First-principles data

Q: What does r²SCAN+rVV10 shifted to the HSE06 gap give for BaN (C2/m)?
A: The principal refractive index at 589 nm (6° from b) is 2.86, the n (λ = 589 nm, E at 14° to a) is 3.14 and the n (λ = 589 nm, E at 12° to c) is 3.46.

Task: estimate the r²SCAN+rVV10 result for Bi1 Ga1 In1 (P21/m).
Answer: unscreened intraband plasma energy 6.95 eV, smallest principal Drude plasma energy ħω_p 6.53 eV, lowest plasmon energy ħω_pl 12.76 eV, −ε1/ε2 at 633 nm 0.77, opaque-surface solar absorptance α_sol 20 % and visible light transmittance of a 10 nm film 11 %

Q: What does r2SCAN give for Hf1 Pt1 Zn11 (C2/m)?
A: The interband contribution to ε2 at 3 eV is 21 and the interband contribution to ε2 at 5 eV is 6.7.

Q: What does r2SCAN give for Al4 Ga1 Ir5 (P4/mmm)?
A: The bulk modulus K is 252 GPa.

Task: estimate the r2SCAN result for Si1 Ti5 (Cmmm).
Answer: mean atoms-in-molecules (AIM) charge on Ti 0.39 e and mean atoms-in-molecules (AIM) charge on Si -1.93 e

Task: estimate the r²SCAN+rVV10 result for C10H16Cl6 (C2/c).
Answer: enthalpy of formation -0.27 eV atom⁻¹

Q: What does r²SCAN+rVV10 give for Cl2 Pt1 S6 (P-1)?
A: The E(VB) − E(VB−1) is 0.17 eV.

Task: estimate the HSE06 result for Ga1 Li4 O6 Sb1 (C2).
Answer: calculated smallest direct gap 5.76 eV, calculated band gap with SOC 5.61 eV and calculated minimum vertical band gap in the presence of SOC 5.76 eV

Q: What does r²SCAN+U give for Cu11Mg4O15 (Pmm2)?
A: The ΔE_hull is 34 meV per atom and the mass per unit volume is 5.78 g cm⁻³.

Q: What does r2SCAN give for Ba1 Ga2 Ge2 Sr1 (P63/mmc)?
A: The mean atoms-in-molecules (AIM) charge on Ba is 1.16 e, the mean atoms-in-molecules (AIM) charge on Sr is 1.38 e, the mean atoms-in-molecules (AIM) charge on Ga is -0.27 e and the mean atoms-in-molecules (AIM) charge on Ge is -1.00 e.

Task: estimate the r²SCAN+rVV10 result for Ac1 K3 La2 S6 (C2/m).
Answer: enthalpy of formation -2.20 eV atom⁻¹

Task: estimate the r²SCAN+rVV10 shifted to the HSE06 gap result for Be1 Br4 Cs2 (P21/m).
Answer: refractive index n (λ → ∞) 1.72, high-frequency relative permittivity 2.94, real part of the complex refractive index at 589 nm 1.74, long-wavelength birefringence 0.011, birefringence Δn at 589 nm 0.011 and Abbe number (νd) 40

Q: What does r2SCAN give for barium iridate (C2/c)?
A: The reflectance at 450 nm is 19 %, the reflectance at 550 nm is 21 %, the reflectance at 633 nm is 20 % and the reflectance at 650 nm is 20 %.

Q: What does r2SCAN give for bct tin (I4/mmm)?
A: The C11 is 59.5 GPa, the C12 is 37.9 GPa, the C13 is 47.2 GPa, the C33 is 84.2 GPa, the C44 is 6.1 GPa and the C66 is 29.6 GPa.

Task: estimate the r2SCAN result for Ga4 Nd1 Ni1 (Cmcm).
Answer: bulk modulus K 91 GPa

Q: What does r2SCAN give for Ca1 Pt2 Sr1 Zn1 (Imm2)?
A: The unscreened intraband plasma energy is 4.74 eV, the smallest principal Drude plasma energy ħω_p is 3.83 eV, the lowest plasmon energy ħω_pl is 9.36 eV, the −ε1/ε2 at 633 nm is 0.07, the opaque-surface solar absorptance α_sol is 46 % and the visible light transmittance of a 10 nm film is 40 %.

Task: estimate the r²SCAN+U result for RaFeAtO6 (P312).
Answer: average Bader volume per Ra atom 30.3 Å^3, average Bader volume per Fe atom 7.8 Å^3, average Bader volume per At atom 11.6 Å^3 and average Bader volume per O atom 16.5 Å^3

Task: estimate the HSE06 result for Co1 Mg3 O4 (Cmmm).
Answer: calculated electronic band gap 4.41 eV

Task: estimate the r²SCAN+U shifted to the HSE06 gap result for RbMn(PO4)2 (P-1).
Answer: refractive index n (λ → ∞) 2.73, high-frequency relative permittivity 7.44, real part of the complex refractive index at 589 nm 1.80, long-wavelength birefringence 1.524, birefringence Δn at 589 nm 0.926 and direct optical absorption onset E_onset at 1 μm⁻¹ 0.69 eV

Task: estimate the r²SCAN+rVV10 result for KTi3Bi5 (P6/mmm).
Answer: enthalpy of formation -0.34 eV atom⁻¹

Task: estimate the r2SCAN result for In1 Pd1 Ti1 Zr1 (P4mm) (remark: metallic, and in good metals electrons carry most of the heat).
Answer: κe at 300 K (Wiedemann–Franz, PBEsol) 20 W/m·K, ratio of bulk to shear moduli (K/G) 3.08, compressional wave velocity 4.55 km s⁻¹, shear-wave speed cs 2.16 km s⁻¹, average speed of sound 2.43 km s⁻¹, characteristic Debye temperature Θ 273 K and κ_min 0.70 W/m·K

Q: What does r2SCAN give for Au6 Bi1 Pd2 (C2/m)?
A: The interband contribution to ε2 at 3 eV is 11 and the interband contribution to ε2 at 5 eV is 6.0.

Q: What does r2SCAN give for Fe2Co3Ge (P-3m1)?
A: The reflectance at 450 nm is 52 %, the reflectance at 550 nm is 54 %, the reflectance at 633 nm is 60 % and the reflectance at 650 nm is 62 %.

Task: estimate the r²SCAN+rVV10 result for C20H22F4O6S2 (C2).
Answer: C11 28.3 GPa, C12 10.1 GPa, C13 10.8 GPa, C22 18.2 GPa, C23 10.8 GPa and C33 21.2 GPa